compound & symmetry & functional & G-modulus [GPa] & E-modulus [GPa] \\
\hline
InGeSe & R-3m & r2SCAN+rVV10 & 20 & 51 \\